{"compound": "W2Mo2SSe7", "space_group": "P3m1", "method": "HSE", "theoretical band gap [eV]": 0.94}